[LMBJ] orthorhombic ordered Mg0.25Cd0.75Se0.5S0.5 (space group Cmm2): m_h* (harmonic average over directions) = 0.598 m_0
[r2SCAN meta-GGA] trigonal ordered Ga0.5Al0.5P (space group P3m1): volume per atom = 20.4 Å^3/atom
[r2SCAN meta-GGA] orthorhombic Ag2MgGeS2Se2 (space group Fmm2): density = 4.612 g cm⁻³, mean nearest-neighbour distance = 2.379 Å, length of lattice vector a = 7.923 Å, b-axis lattice constant = 8.135 Å, c-axis lattice parameter = 11.95 Å, avg. NN distance at the Mg site (4 neighbors) = 2.547 Å
[WC] Zn2Si (space group Fm-3m): volume per atom = 16.4 Å^3/atom
[vdW-DF3-opt2] trigonal ZrTa2Rh9 (space group P-3m1), +2% uniaxial strain parallel to [11-20]: theoretical E_g = 0.00 eV
[r2SCAN meta-GGA] orthorhombic HgSnS (space group Pmn2_1): E_f = -0.29 eV per atom
[GGA-PBEsol] tetragonal LiK2AgO2 (space group I4/mmm) (remark: without LO-TO splitting): highest phonon wavenumber at q = 0 (without LO–TO splitting) = 803 cm-1
[PBEsol+SOC] Gd6As2PSb3 (space group C2/m): net magnetization = 3.46 μB per atom